pristine (100) surface of TiN, reaction Ru(PhEt)(Et-chd) → Ru(PhEt)* + Et-chd* (Ru(PhEt)(Et-chd) = (1-ethyl-1,4-cyclohexadiene)(ethylbenzene)ruthenium) at a full inhibitor layer of acetic acid (bound by AcOH → C2H3O2* + ½ H2; 5.6 per nm²), less one molecule per cell,, 1.78 nm² of surface per supercell by optB88-vdW//r²SCAN+rVV10 (remark: not checked against measurements; a spectator ligand has slipped on or left its metal; from a constrained structure, not a true saddle) -> ΔETS (vs. separated reactants) 1.80 eV, reaction barrier from the adsorbed state 3.13 eV, ΔETS, inhibited minus uninhibited surface, each at its best site 1.82 eV
dissociative electron attachment to gas-phase SbOBr2 yielding SbBr2⁻ + O by ωB97M-V//ωB97X-D3(BJ) (remark: not checked against measurements; a ground state's spin is unsure) -> thermochemical onset at 0 K 0.94 eV